Calculated properties

formula & system & theory & remark & result \\
\hline
Si(100)-(2×1), with one H on each dimer atom & band of the antisymmetric deformation of CH3 bonded to C (2 modes per cell) at the reacting site after the step Si-H* + Si(nPr)(OMe)3 → Si-Si(nPr)(OMe)2* + MeOH, 1.2 nm² cell & rev-vdW-DF2 & the product may have lower forms & intensity-weighted band center in the harmonic approximation 1443 1/cm \\
α-cristobalite SiO$_{2}$(101) slab bearing 4.9 single silanols (≡Si-OH) per square nanometer of surface & band of the O-H stretch of hydrogen-bonded OH bonded to Si (the highest in wavenumber of 3 such; one mode per cell) at the reacting site after the step O-H* + Si(nPr)(OMe)3 → O-Si(nPr)(OMe)2* + MeOH, lateral cell size 1.6 nm² & rev-vdW-DF2 & such values missed their lab check in r2SCAN+rVV10; the product may have lower forms & ω$_{harm}$ 3460 1/cm \\
fluorinated α-Al2O3(0001), with 15.3 bridging F per nm² & band of the antisymmetric Al-F stretch of F bonded to two Al (mixed with the motion of the slab's own bonds; skeletal bend at Al bonded to three F and three O; the lower in wavenumber of 2 such; 8 modes per cell), lateral cell size 1.4 nm² & rev-vdW-DF2 & such values missed their lab check in r2SCAN+rVV10; less sure, as it couples to atoms that were held & intensity-weighted band center in the harmonic approximation 490 1/cm \\
hydroxylated m-HfO$_{2}$(-111) with 2.3 terminal and 2.3 bridging OH groups per nm² & band of the torsion of OH bonded to Hf (one mode per cell) at the reacting site before the step O-H* + HfBr4 → O-HfBr3* + HBr, lateral cell size 1.3 nm² & rev-vdW-DF2 & such values missed their lab check in r2SCAN+rVV10 & ω$_{harm}$ 528 1/cm \\